First-principles data

With r2SCAN+rVV10, we obtain for Li3UTe4 in P2/c a mean Bader atomic volume of lithium of 4.2 Å3, a mean Bader atomic volume of uranium of 21.7 Å3 and a mean Bader atomic volume of tellurium of 45.7 Å3.
Calculations on CaCu5In7 in Imm2 with DFT-r2SCAN yield a mean Bader atomic volume of calcium of 14.4 Å3, a mean Bader atomic volume of copper of 15.4 Å3 and a mean Bader atomic volume of indium of 21.8 Å3.
With r2SCAN+U, we obtain for Fe4OF7 in Cm a mean Bader atomic volume of iron of 9.3 Å3, a mean Bader atomic volume of oxygen of 14.3 Å3 and a mean Bader atomic volume of fluorine of 13.3 Å3.
Calculations on ScZn11 in I41/amd with DFT-r2SCAN yield a mean Bader atomic volume of scandium of 13.6 Å3 and a mean Bader atomic volume of zinc of 15.0 Å3.
With DFT-r2SCAN, we obtain for SrCaZn2Sn2 in P-3m1 a mean Bader atomic volume of strontium of 21.2 Å3, a mean Bader atomic volume of calcium of 15.2 Å3, a mean Bader atomic volume of zinc of 22.5 Å3 and a mean Bader atomic volume of tin of 39.0 Å3.
Calculations on LaIrAuGa2 in P4/nmm with DFT-r2SCAN yield a mean Bader atomic volume of lanthanum of 21.4 Å3, a mean Bader atomic volume of iridium of 25.4 Å3, a mean Bader atomic volume of gold of 23.7 Å3 and a mean Bader atomic volume of gallium of 14.6 Å3.
With r2SCAN+U, we obtain for GeVO4 in I-4 a mean Bader atomic volume of germanium of 8.3 Å3, a mean Bader atomic volume of vanadium of 8.6 Å3 and a mean Bader atomic volume of oxygen of 19.4 Å3.
Calculations on Ti2W2Mn in I4/mmm with DFT-r2SCAN yield a mean Bader atomic volume of titanium of 10.7 Å3, a mean Bader atomic volume of tungsten of 19.1 Å3 and a mean Bader atomic volume of manganese of 18.0 Å3.
Calculations on Sr2CdO2Br2 in C2/m with DFT-r2SCAN yield a mean Bader atomic volume of strontium of 18.8 Å3, a mean Bader atomic volume of cadmium of 18.5 Å3, a mean Bader atomic volume of oxygen of 16.4 Å3 and a mean Bader atomic volume of bromine of 36.9 Å3.
With DFT-r2SCAN, we obtain for Ca2Pd2Si in Fdd2 a mean Bader atomic volume of calcium of 14.5 Å3, a mean Bader atomic volume of palladium of 26.5 Å3 and a mean Bader atomic volume of silicon of 23.1 Å3.
With r2SCAN+U, we obtain for NaNi2O4 in Pc a mean Bader atomic volume of sodium of 9.0 Å3, a mean Bader atomic volume of nickel of 7.1 Å3 and a mean Bader atomic volume of oxygen of 13.3 Å3.
Calculations on VIrSi in P-6m2 with DFT-r2SCAN yield a mean Bader atomic volume of vanadium of 9.5 Å3, a mean Bader atomic volume of iridium of 19.7 Å3 and a mean Bader atomic volume of silicon of 11.6 Å3.
With DFT-r2SCAN, we obtain for Pd6Cu5Sb in Cmmm a mean Bader atomic volume of palladium of 15.8 Å3, a mean Bader atomic volume of copper of 11.2 Å3 and a mean Bader atomic volume of antimony of 16.1 Å3.
With r2SCAN+U, we obtain for Mg2FeMoO6 in P1 a mean Bader atomic volume of magnesium of 4.7 Å3, a mean Bader atomic volume of iron of 9.7 Å3, a mean Bader atomic volume of molybdenum of 8.5 Å3 and a mean Bader atomic volume of oxygen of 13.2 Å3.
With DFT-r2SCAN, we obtain for Hf3Ni2Au3 in P-62m a mean Bader atomic volume of hafnium of 13.2 Å3, a mean Bader atomic volume of nickel of 15.0 Å3 and a mean Bader atomic volume of gold of 22.2 Å3.
Calculations on Np2Pt2In in P4/mbm with DFT-r2SCAN yield a mean Bader atomic volume of neptunium of 20.8 Å3, a mean Bader atomic volume of platinum of 24.5 Å3 and a mean Bader atomic volume of indium of 24.4 Å3.
With DFT-r2SCAN, we obtain for Zr2CrFe3 in P63/mmc a mean Bader atomic volume of zirconium of 14.7 Å3, a mean Bader atomic volume of chromium of 14.3 Å3 and a mean Bader atomic volume of iron of 15.5 Å3.
Calculations on CaN2I2 in C2/m with r2SCAN+rVV10 yield a mean Bader atomic volume of calcium of 14.5 Å3, a mean Bader atomic volume of nitrogen of 19.6 Å3 and a mean Bader atomic volume of iodine of 53.0 Å3.
Calculations on RbMo3Se3 in P6_3/m with DFT-r2SCAN yield a mean Bader atomic volume of rubidium of 28.3 Å3, a mean Bader atomic volume of molybdenum of 14.7 Å3 and a mean Bader atomic volume of selenium of 33.5 Å3.
With DFT-r2SCAN, we obtain for Sr2PdSi3 in P6/mmm a mean Bader atomic volume of strontium of 19.1 Å3, a mean Bader atomic volume of palladium of 26.8 Å3 and a mean Bader atomic volume of silicon of 24.5 Å3.
Calculations on Hf2Ni7 in C2/m with DFT-r2SCAN yield a mean Bader atomic volume of hafnium of 12.8 Å3 and a mean Bader atomic volume of nickel of 12.3 Å3.
With r2SCAN+rVV10, we obtain for SbAt3Br2Cl6 in P-1 a mean Bader atomic volume of antimony of 12.4 Å3, a mean Bader atomic volume of astatine of 41.5 Å3, a mean Bader atomic volume of bromine of 35.6 Å3 and a mean Bader atomic volume of chlorine of 31.3 Å3.
Calculations on SrCa2PbBr8 in P2/m with r2SCAN+rVV10 yield a mean Bader atomic volume of strontium of 19.4 Å3, a mean Bader atomic volume of calcium of 14.0 Å3, a mean Bader atomic volume of lead of 25.1 Å3 and a mean Bader atomic volume of bromine of 41.9 Å3.
Calculations on Hg5Sb2Br5 in P-1 with r2SCAN+rVV10 yield a mean Bader atomic volume of mercury of 29.2 Å3, a mean Bader atomic volume of antimony of 25.4 Å3 and a mean Bader atomic volume of bromine of 32.9 Å3.